DFT results

Calculations on monoclinic lead phosphate (space group C2/c) with DFT-HSE06 yield a calculated least direct gap of 5.01 eV and a calculated band gap with spin-orbit coupling of 4.42 eV.
With DFT-PBEsol, we obtain for LiPt2In (space group I4/mmm) a phonon-limited resistivity at 300 K of 4.2 μΩ cm.